{"compound": "TiSi (titanium monosilicide)", "space_group": "Pnma", "system": "freestanding 1.45-nm-thick (010)-oriented thin film, thickness of 8 atomic planes", "method": "RPBE on rescaled r2SCAN geometries", "density of states at the Fermi level [states/(eV atom)]": 0.473}
{"compound": "W", "space_group": "Im-3m", "system": "randomly placed Zr atoms on W sites, 6.0 per 100 lattice sites", "method": "LDA on PBEsol geometries", "density of states at the Fermi level [states/(eV atom)]": 0.40}
{"compound": "Re (rhenium)", "space_group": "P63/mmc", "system": "freestanding 0.22-nm-thick (0001)-oriented thin film, 1 monolayer", "method": "RPBE on rescaled r2SCAN geometries", "remark": "the relaxation wasn't fully converged", "density of states at the Fermi level [states/(eV atom)]": 1.36}
{"compound": "Ru2Al3", "space_group": "I4/mmm", "system": "free-standing 0.77 nm diameter [110] nanowire, 15 atoms per repeat, as Al9Ru6", "method": "RPBE on rescaled r2SCAN geometries", "density of states at the Fermi level [states/(eV atom)]": 0.489}
{"compound": "Ru2Si", "space_group": "Pnma", "system": "free-standing 0.8 nm thick (010) film, 4 atomic layers", "method": "r2SCAN", "density of states at the Fermi level [states/(eV atom)]": 0.487}
{"compound": "Ti48W12N40 in the amorphous state", "system": "amorphized by a melt-quench cycle", "method": "r2SCAN on PBEsol geometries", "remark": "a learned potential made the glass", "density of states at the Fermi level [states/(eV atom)]": 0.46}
{"compound": "TiAl (titanium monoaluminide)", "space_group": "P4/mmm", "system": "randomly distributed substitutional Cl on Al sites, defect-to-lattice-site ratio 5.9:100, corresponding to 12% of the aluminum positions", "method": "r2SCAN on PBEsol geometries", "remark": "many defects may have changed form on relaxing", "density of states at the Fermi level [states/(eV atom)]": 0.78}
{"compound": "Ni (nickel)", "space_group": "Fm-3m", "system": "suspended 0.61 nm diameter [110]-oriented nanowire, 7 atoms/cell", "method": "RPBE on rescaled PBEsol geometries", "density of states at the Fermi level [states/(eV atom)]": 2.18}
{"compound": "Ta2N (tantalum heminitride)", "space_group": "P-3m1", "system": "suspended 1.02 nm diameter [0001]-oriented nanowire, 30 atoms/cell, cell formula Ta20N10", "method": "r2SCAN", "remark": "magnetic here, unlike the bulk, perhaps spuriously; functionals differ widely on its moments", "density of states at the Fermi level [states/(eV atom)]": 0.495}
{"compound": "VSi2 (vanadium disilicide)", "space_group": "P6222", "system": "suspended 0.95 nm diameter [0001]-oriented nanowire, 36 atoms/cell, cell formula V12Si24", "method": "PBEsol on rescaled r2SCAN geometries", "density of states at the Fermi level [states/(eV atom)]": 0.697}
{"compound": "Ti", "space_group": "P63/mmc", "system": "free-standing 2.9 nm thick (10-11) film, 26 atomic layers, both faces Ti-terminated and cut 0.37 Å above the next layer", "method": "PBEsol on rescaled r2SCAN geometries", "remark": "functionals differ widely on its moments", "density of states at the Fermi level [states/(eV atom)]": 1.16}
{"compound": "PtAl2 (platinum dialuminide)", "space_group": "Fm-3m", "system": "freestanding 3.15-nm-thick (100)-oriented thin film, 21 atomic planes, top and bottom surfaces terminated by aluminum", "method": "PBEsol + non-self-consistent spin-orbit coupling on rescaled r2SCAN geometries", "density of states at the Fermi level [states/(eV atom)]": 0.370}
{"compound": "Ir (iridium)", "space_group": "Fm-3m", "system": "randomly distributed substitutional As on Ir sites, defect-to-lattice-site ratio 12.0:100", "method": "PBEsol", "density of states at the Fermi level [states/(eV atom)]": 0.94}
{"compound": "Mo36Si24N40 in the amorphous state", "system": "amorphized by a melt-quench cycle", "method": "r2SCAN on PBEsol geometries", "remark": "a learned potential made the glass", "density of states at the Fermi level [states/(eV atom)]": 0.35}
{"compound": "Ir50Ta50 in the amorphous state", "system": "amorphized by a melt-quench cycle", "method": "r2SCAN on PBEsol geometries", "remark": "a learned potential made the glass", "density of states at the Fermi level [states/(eV atom)]": 0.64}
{"compound": "Co (cobalt metal)", "space_group": "P63/mmc", "system": "freestanding 1.19-nm-thick (0001)-oriented thin film, 6 layers of atoms, upper face decorated with ordered fluorine adatoms at an areal density of 9.6 nm⁻²", "method": "r2SCAN on rescaled PBEsol geometries", "N(EF) per atom of the conductor [states/(eV atom)]": 0.479}
{"compound": "HfSi2", "space_group": "Cmcm", "system": "free-standing 3.89 nm thick (010) film, 26 atomic layers, both faces Si-terminated and cut 2.10 Å above the next Hf layer", "method": "PBEsol + non-self-consistent spin-orbit coupling on rescaled r2SCAN geometries", "density of states at the Fermi level [states/(eV atom)]": 0.266}
{"compound": "TiSi2 (titanium disilicide)", "space_group": "Cmcm", "system": "freestanding 1.78-nm-thick (001)-oriented thin film, thickness of 10 atomic planes", "method": "PBEsol on rescaled r2SCAN geometries", "density of states at the Fermi level [states/(eV atom)]": 0.217}
{"compound": "Pt2Si (diplatinum silicide)", "space_group": "I4/mmm", "system": "freestanding 0.2-nm-thick (112)-oriented thin film, 1 monolayer", "method": "RPBE on rescaled r2SCAN geometries", "density of states at the Fermi level [states/(eV atom)]": 0.428}
{"compound": "amorphous Ti72Al18O10", "system": "melt-quenched", "method": "LDA on PBEsol geometries", "remark": "a learned potential made the glass", "density of states at the Fermi level [states/(eV atom)]": 1.1}
{"compound": "Ru (ruthenium metal)", "space_group": "P63/mmc", "system": "randomly distributed substitutional Ar on Ru sites, defect-to-lattice-site ratio 6.2:100", "method": "PBEsol", "density of states at the Fermi level [states/(eV atom)]": 0.90}
{"compound": "CoSi2 (cobalt disilicide)", "space_group": "Fm-3m", "system": "randomly distributed substitutional F on Co sites, defect-to-lattice-site ratio 2.9:100, corresponding to 9% of the cobalt positions", "method": "LDA on PBEsol geometries", "remark": "many defects may have changed form on relaxing; not fully relaxed", "density of states at the Fermi level [states/(eV atom)]": 0.28}
{"compound": "Cu (copper)", "space_group": "Fm-3m", "system": "randomly distributed substitutional Ir on Cu sites, defect-to-lattice-site ratio 2.9:100", "method": "r2SCAN on PBEsol geometries", "density of states at the Fermi level [states/(eV atom)]": 0.30}
{"compound": "AuAl2", "space_group": "Fm-3m", "system": "free-standing 0.48 nm diameter [100] nanowire, 6 atoms per repeat, as Al4Au2", "method": "RPBE on rescaled r2SCAN geometries", "density of states at the Fermi level [states/(eV atom)]": 0.512}